First-principles data

HSE06 trap levels in a Markov noise model with charge-sheet steps gives F on a 3-fold site in a 2 nm HfO2 film over a 1.07 nm SiO2 interfacial layer with a +0.4 V dipole layer a decimal logarithm of the random telegraph signal noise in µV of 1.93.